First-principles data

With r2SCAN+rVV10, we obtain for the band of the Hf-O stretch of OH bonded to Hf (the 3rd highest in wavenumber of 3 such; 2 modes per cell) at the reacting site after the step O-HfCl(OH)2* + H2O → O-Hf(OH)3* + HCl (earlier: HfCl4 binds at O-H and loses Cl as HCl, then H2O replaces the grafted group's Cl with OH, releasing HCl (twice)) on hydroxylated (101) face of α-cristobalite SiO$_2$ with 4.9 OH nm⁻² present as single silanols (computational cell 1.6 nm² in area) (remark: such values missed their lab check in r2SCAN+rVV10; the product may have lower forms; less sure, as it couples to atoms that were held) a harmonic freq. (intensity-weighted avg.) of 552 cm-1.